Simulation summary

* CrN2 (chromium dinitride) (space group P6_3/mmc, hexagonal): r²SCAN G-modulus 250 GPa, modulus of elasticity in tension 604 GPa
* Ag2Li4Te3 (space group P-3m1, trigonal): r²SCAN+D4 G-modulus 13 GPa, modulus of elasticity in tension 36 GPa
* rhombohedral lead zirconium oxide (space group R3c, rhombohedral): r²SCAN+rVV10 G-modulus 54 GPa, modulus of elasticity in tension 139 GPa
* CuBe2AlO4 (space group P-3m1): r²SCAN G-modulus 119 GPa, modulus of elasticity in tension 300 GPa
* In5Au3La2 (space group Cmc2_1, orthorhombic): r²SCAN G-modulus 32 GPa, modulus of elasticity in tension 85 GPa
* YReB2 (space group Pnma): r²SCAN G-modulus 143 GPa, modulus of elasticity in tension 351 GPa
* Ta3Nb3V2Ir8Ge8 (space group Pmm2): r²SCAN G-modulus 82 GPa, modulus of elasticity in tension 217 GPa
* BiTl (space group P2_1/m, monoclinic): r²SCAN G-modulus 9 GPa, modulus of elasticity in tension 24 GPa
* Mg2HgIn2SnGe2P8 (space group P-4): r²SCAN G-modulus 34 GPa, modulus of elasticity in tension 88 GPa
* Sn2Be3P4Se (space group P1, triclinic): r²SCAN G-modulus 53 GPa, modulus of elasticity in tension 130 GPa
* Cu2SrNaSb2 (space group P-3m1, trigonal): r²SCAN+rVV10 G-modulus 25 GPa, modulus of elasticity in tension 63 GPa
* BaV4O11 (space group Cmc21): r²SCAN+U G-modulus 32 GPa, modulus of elasticity in tension 80 GPa